[PBEsol] MgLuAlO4 (space group R3m): bulk modulus = 162 GPa
[PBEsol] orthorhombic Mn2LaSiN (space group Cmcm, no. 63) (remark: not the ground state): bulk modulus = 158 GPa
[PET-OMat-S (machine-learned potential)] CsTl2NbTe3Se (space group Cm): bulk modulus = 13 GPa
[MACE-MPA-0 (machine-learned potential)] orthorhombic AlGa5Mg6 (space group Immm, no. 71): bulk modulus = 44 GPa